compound & space group & method & MCIA on the nickel (001) substrate for mismatch up to 2% [Å²] \\
\hline
Co9S8 & Fm-3m & r²SCAN & 48 \\